Q: What does scalar-relativistic Hartree-Fock give for the isolated neutral O–Bi diatomic system (lowest electronic state found, relative to the separated-atom limit) (remark: not checked against measurements; lacks spin-orbit coupling, which matters here)?
A: The pair potential V(r) at r = 1.5 Å is 5.774 eV, the pair potential V(r) at r = 1.6 Å is 2.785 eV and the pair potential V(r) at r = 1.8 Å is 0.255 eV.

Q: What does scalar-relativistic ωB97M-V give for the isolated neutral Na–Ru diatomic system (lowest electronic state found, relative to the separated-atom limit) (remark: not checked against measurements)?
A: The pair potential V(r) at r = 0.2 Å is 9025.0 eV, the pair potential V(r) at r = 0.25 Å is 5554.3 eV, the pair potential V(r) at r = 0.3 Å is 3617.3 eV, the pair potential V(r) at r = 0.35 Å is 2484.7 eV, the pair potential V(r) at r = 0.4 Å is 1782.3 eV and the pair potential V(r) at r = 0.45 Å is 1306.1 eV.

Task: estimate the scalar-relativistic LDA result for the isolated neutral B–Tl diatomic system (lowest electronic state found, relative to the separated-atom limit) (remark: not checked against measurements).
Answer: pair potential V(r) at r = 0.5 Å 670.7 eV, pair potential V(r) at r = 0.6 Å 385.8 eV and pair potential V(r) at r = 0.7 Å 225.5 eV

Q: What does scalar-relativistic MP2 give for the isolated neutral Ba–Ir diatomic system (lowest electronic state found, relative to the separated-atom limit) (remark: not checked against measurements)?
A: The pair potential V(r) at r = 0.45 Å is 6266.2 eV, the pair potential V(r) at r = 0.5 Å is 4525.8 eV, the pair potential V(r) at r = 0.7 Å is 1446.0 eV, the pair potential V(r) at r = 1 Å is 333.7 eV and the pair potential V(r) at r = 1.1 Å is 207.7 eV.

Task: estimate the scalar-relativistic ωB97M-V result for the isolated neutral Ne–La diatomic system (lowest electronic state found, relative to the separated-atom limit) (remark: not checked against measurements).
Answer: pair potential V(r) at r = 1.1 Å 57.61 eV, pair potential V(r) at r = 1.2 Å 39.10 eV, pair potential V(r) at r = 1.3 Å 27.15 eV, pair potential V(r) at r = 1.4 Å 18.99 eV, pair potential V(r) at r = 1.5 Å 13.23 eV and pair potential V(r) at r = 1.6 Å 9.137 eV

Q: What does scalar-relativistic Hartree-Fock give for an isolated pair of neutral C and I atoms (lowest electronic state found, relative to the separate atoms) (remark: not checked against measurements)?
A: The pair potential V(r) at r = 1.1 Å is 44.67 eV, the pair potential V(r) at r = 1.2 Å is 28.19 eV, the pair potential V(r) at r = 1.3 Å is 17.10 eV, the pair potential V(r) at r = 1.4 Å is 9.909 eV, the pair potential V(r) at r = 1.5 Å is 5.329 eV and the pair potential V(r) at r = 1.6 Å is 2.470 eV.

Q: What does scalar-relativistic ωB97M-V give for the isolated neutral Ag–Ir diatomic system (lowest electronic state found, relative to the separated-atom limit) (remark: not checked against measurements)?
A: The pair potential V(r) at r = 0.9 Å is 433.8 eV and the pair potential V(r) at r = 1 Å is 266.9 eV.

Task: estimate the scalar-relativistic LDA result for the isolated neutral Ca–As diatomic system (lowest electronic state found, relative to the separated-atom limit) (remark: not checked against measurements).
Answer: pair potential V(r) at r = 1.8 Å 2.413 eV, pair potential V(r) at r = 2 Å -0.253 eV, pair potential V(r) at r = 2.2 Å -1.335 eV and pair potential V(r) at r = 2.4 Å -2.022 eV

Q: What does scalar-relativistic CCSD(T) give for an isolated pair of neutral O and Hg atoms (lowest electronic state found, relative to the separate atoms) (remark: not checked against measurements)?
A: The pair potential V(r) at r = 1.8 Å is 0.130 eV and the pair potential V(r) at r = 2 Å is -0.016 eV.

Q: What does scalar-relativistic PBE0 give for the isolated neutral Sr–Tc diatomic system (lowest electronic state found, relative to the separated-atom limit) (remark: not checked against measurements)?
A: The pair potential V(r) at r = 0.3 Å is 9956.1 eV, the pair potential V(r) at r = 0.35 Å is 6700.0 eV, the pair potential V(r) at r = 0.4 Å is 4757.2 eV, the pair potential V(r) at r = 0.45 Å is 3378.8 eV, the pair potential V(r) at r = 0.5 Å is 2413.4 eV and the pair potential V(r) at r = 0.6 Å is 1335.5 eV.

Task: estimate the scalar-relativistic PBE0 result for the isolated neutral Ne–Fe diatomic system (lowest electronic state found, relative to the separated-atom limit) (remark: not checked against measurements).
Answer: pair potential V(r) at r = 2.8 Å 0.108 eV

Q: What does scalar-relativistic ωB97M-V give for an isolated pair of neutral Sn and Ba atoms (lowest electronic state found, relative to the separate atoms) (remark: not checked against measurements)?
A: The pair potential V(r) at r = 0.8 Å is 773.4 eV, the pair potential V(r) at r = 0.9 Å is 492.5 eV, the pair potential V(r) at r = 1 Å is 316.1 eV, the pair potential V(r) at r = 1.1 Å is 208.3 eV, the pair potential V(r) at r = 1.2 Å is 141.3 eV and the pair potential V(r) at r = 1.3 Å is 97.97 eV.

Task: estimate the scalar-relativistic PBE0 result for the isolated neutral Si–Sb diatomic system (lowest electronic state found, relative to the separated-atom limit) (remark: not checked against measurements; the basis may hold a barely bound electron too tightly).
Answer: pair potential V(r) at r = 0.4 Å 2493.1 eV

Q: What does scalar-relativistic Hartree-Fock give for the isolated neutral Cr–Zr diatomic system (lowest electronic state found, relative to the separated-atom limit) (remark: not checked against measurements)?
A: The pair potential V(r) at r = 1.2 Å is 44.44 eV, the pair potential V(r) at r = 1.3 Å is 29.03 eV, the pair potential V(r) at r = 1.4 Å is 19.49 eV, the pair potential V(r) at r = 1.5 Å is 13.34 eV, the pair potential V(r) at r = 1.6 Å is 9.312 eV and the pair potential V(r) at r = 1.8 Å is 4.830 eV.

Task: estimate the scalar-relativistic LDA result for the isolated neutral N–Ca diatomic system (lowest electronic state found, relative to the separated-atom limit) (remark: not checked against measurements).
Answer: pair potential V(r) at r = 0.1 Å 10330.6 eV, pair potential V(r) at r = 0.125 Å 7253.9 eV, pair potential V(r) at r = 0.15 Å 5352.9 eV, pair potential V(r) at r = 0.2 Å 3165.5 eV, pair potential V(r) at r = 0.25 Å 1993.0 eV and pair potential V(r) at r = 0.3 Å 1319.1 eV

Task: estimate the scalar-relativistic MP2 result for the isolated neutral Ga–Se diatomic system (lowest electronic state found, relative to the separated-atom limit) (remark: not checked against measurements).
Answer: pair potential V(r) at r = 1.8 Å -1.378 eV and pair potential V(r) at r = 2 Å -3.054 eV